With derived from Eliashberg theory (on r2SCAN's linear response, with PBEsol's spin-orbit correction), we obtain for LiSb2Te4 (R-3m) a depairing current density without defects of 0.61 MA/cm².

Calculations on the (102) face of GaBe2CuSe4 (I-42m) with r2SCAN+rVV10 yield an ionization energy of 5.25 eV.